First-principles data

| Formula | Case | Method | Remark | Bond length Ta-H [Å] | Shortest bond length Ta-Ta [Å] | Longest bond length Ta-Ta [Å] | Bond length Ta-Si (to the adsorbate) [Å] |
|---|---|---|---|---|---|---|---|
| clean Ta(110) surface | surface Ta atom (bonded to H and 10 Ta, and to Si of the adsorbate; 0.1 Å above the adsorbate-free surface's top heavy atom) beside the adsorbed product of the step SiH4 → SiH3* + H*, adsorbate coverage of 0.81 per nm² | r²SCAN+rVV10 | the product may have lower forms | 1.94 | 2.75 | 3.41 | 2.60 |